Computed values

r2SCAN+U gives CoAgF4 (Cmmm) a minimum Co–F interatomic distance of 1.83 angstrom and a minimum Ag–F interatomic distance of 2.40 angstrom. DFT (r2SCAN) gives Sn2Ni4Mg3 (P-3m1) a minimum Mg–Ni interatomic distance of 2.59 angstrom and a minimum Ni–Sn interatomic distance of 2.62 angstrom. r2SCAN+rVV10 predicts that RuY6Cl10 (P-1) has a minimum Y–Ru interatomic distance of 2.59 angstrom and a minimum Y–Cl interatomic distance of 2.65 angstrom. DFT (r2SCAN) gives Au2CoSc3 (P4/mmm) a minimum Sc–Co interatomic distance of 2.78 angstrom and a minimum Sc–Au interatomic distance of 2.91 angstrom.